Calculated properties

Mg₂ZnO₃ (magnesium zinc oxide) (Immm, No. 71) | DFT-r2SCAN | density 4.75 g/cm³ | energy above competing phases 30 meV/atom | cohesive energy 4.73 eV/atom
CsCu₄S₃ (cesium copper sulfide) (P4/mmm, No. 123), (101) surface | DFT-r2SCAN | work function 3.66 eV
orthorhombic MgSiN2 (Pna21) | DFT-HSE06 | calculated band gap 5.53 eV [measured: band gap 5.6 eV (X-ray emission and absorption)]
Y-In-Pb compound YIn₂Pb (P4/mmm, No. 123) | revTPSS | volume 25.2 Å³/atom